{"formula": "W2 adsorbed on NH2-terminated α-cristobalite SiO2(101) with 4.9 groups per nm²", "case": "unreacted with the surface", "xc": "PBEsol", "remark": "the same calculation in r2SCAN+rVV10 missed its lab check; rests on an intact structure that is metastable against reacting with the surface; the surface is metastable, as it has a lower form; the flat form isn't level", "energy of the heaped or upright form less the flat-lying form [eV]": 0.06}
{"formula": "a shorted capacitor of wurtzite Al0.75Sc0.25N (0001) between Zr-ended ZrN(111) electrodes", "case": "8 cation planes thick, ordered alloy with zigzag chains of the rarer cation, rock-salt ZrN strained to fit the film, abrupt single-domain model, planes counted from the interface that the polarization points away from", "xc": "r2SCAN+rVV10", "remark": "not checked against measurements", "mean cation Bader charge in cation plane 7 [e]": 2.26, "mean cation Bader charge in cation plane 8 [e]": 1.49}
{"formula": "the aqueous cleavage of the Si-O bond of Si(OH)3-OSiH3 (a cluster model of SiO2) by water (helped by H3PO4)", "case": "3 further explicit waters, etchant at 1 mol/L, associative path", "xc": "PBE0-D3(BJ)/SMD//B3LYP-D4", "remark": "this method missed its lab check", "Gibbs energy barrier at 25 °C (largest rise from the reactants or any minimum reached first) [kJ/mol]": 79.6, "log10 of the Eyring rate per bond in s⁻¹ (25 °C, 1 mol/L of etchant)": -1.2}
{"formula": "RuAl", "sg": "Pm-3m", "case": "Mn on Al's site at the antiphase boundary on (110), with a shift of 1/2[1-11], after sliding sideways from the ideal structure", "xc": "RPBE on r2SCAN geometries", "remark": "not checked against measurements", "segregation energy (on the site nearest the fault plane, negative if bound) [eV]": 0.025}